Simulation summary

CsKTeCl6 (space group F-43m); DFT-PBEsol (remark: doubtful: it includes the strain energy of another functional's geometry); formation energy referenced to the Fm-3m phases of Cs2TeCl6 and K2TeCl6 2.878 meV per atom